DFT (r2SCAN) gives Hf₂TiRh [P4/mmm] a reflectance (450 nm) of 47 %, a reflectance (550 nm) of 57 %, a reflectance (633 nm) of 62 % and a reflectance (650 nm) of 62 %.

DFT (r2SCAN) predicts that Ca₂Ni₃Sn₂ [Pmma] has a unscreened plasma energy of free electrons of 2.93 eV, a least unscreened plasma energy over polarisations of 1.33 eV, a lowest plasmon of 12.86 eV, a plasmonic quality −ε1/ε2 at 633 nm of 0.23, a sunlight absorbed by an opaque piece of 43 % and a daylight through a 10 nm film of 33 %.

DFT (r2SCAN) gives Mg2HfSnN4 [P2/m] a bulk modulus of 185 GPa.

DFT (r2SCAN) gives Ti₆InBi [Amm2] an electrons per atom (filled shells, Ti 3d) of 3.0, a band centre from the Fermi level (filled shells, Ti 3d) of -1.21 eV, an electrons per atom (filled shells, In 5s) of 1.2, a band centre from the Fermi level (filled shells, In 5s) of -6.31 eV, an electrons per atom (filled shells, In 5p) of 2.9 and a band centre from the Fermi level (filled shells, In 5p) of -2.35 eV.

r2SCAN+U gives CaMg₃₀TiO₃₂ [P4/mmm] a quadrupole coupling size (Ti) of 37.3 MHz and a highest NQR line (Ti) of 7.99 MHz.

r2SCAN+rVV10 predicts that Ba₆Si₂I₃Cl [C2/m] has a states at the Fermi level per eV per atom of its element (Ba 5d) of 0.11, a states at the Fermi level per eV per atom of its element (Si 3p) of 0.34, a states at the Fermi level per eV per atom of its element (I 5p) of 0.005 and a states at the Fermi level per eV per atom of its element (Cl 3p) of 0.001.

r2SCAN+rVV10 predicts that C₁₄H₁₀CdN₆S₂ [P1̄] has a formation energy of 0.1 eV per atom.

DFT (r2SCAN) gives ordered NaSe₀.₇₅S₀.₂₅ [P3m1] a nearest neighbours (Se–S) of 2.31 Å, a nearest neighbours (Se–Se) of 2.44 Å, a nearest neighbours (Na–S) of 2.86 Å and a nearest neighbours (Na–Se) of 2.92 Å.

r2SCAN+rVV10 predicts that Rb3ScSb2 [Ibam] has an energy above hull of 0.0 meV/atom, a cohesive energy of 2.81 eV/atom, a density of 3.53 g/cm³ and a formation energy with spin-orbit coupling of -0.756 eV/atom.

DFT (r2SCAN) gives Nb4GaAl [P4/mcc] a plasma frequency of 3.66 eV, a rms Fermi velocity of 3.89 ×10⁵ m/s, a resistivity times mean free path of 14.8 ×10⁻¹⁶ Ω m², a lowest plasma frequency of 3.39 eV, a highest plasma frequency of 4.15 eV and a resistivity times mean free path along best axis of 11.0 ×10⁻¹⁶ Ω m².

r2SCAN+rVV10 gives K3Pm3US8 [R-3m] (remark: 4f levels left out) a computed band gap of 0.9 eV.

DFT (r2SCAN) gives Ba₂PdAu₄Sn₃ [P4̄m2] a volume of 25 Å³ per atom.

r2SCAN shifted to the HSE06 gap predicts that CsLaGe₂O₆ [C2/c] has an onset of direct absorption at 1 per μm of 5.75 eV, a computed onset above band gap of 0.33 eV, an onset of direct absorption at 10 per μm of 6.46 eV, a direct absorption at 589 nm of 0.00 per μm and an efficiency of an ideal solar cell 0.5 μm thick by direct absorption of 0.0 %.

DFT (r2SCAN) predicts that AlB2 [P6/mmm] has an elastic constant (C11) of 590 GPa, an elastic constant (C12) of 96.3 GPa, an elastic constant (C13) of 5.9 GPa, an elastic constant (C33) of 402 GPa and an elastic constant (C44) of 43.2 GPa.

r2SCAN+rVV10 predicts that CdGa2Po4 [I-4] has a nearest neighbours (Ga–Po) of 2.73 Å and a nearest neighbours (Cd–Po) of 2.91 Å.

r2SCAN+U gives RbSrCrO4 [P21/m] a mean spins with what they induce (Cr) of 1 μB.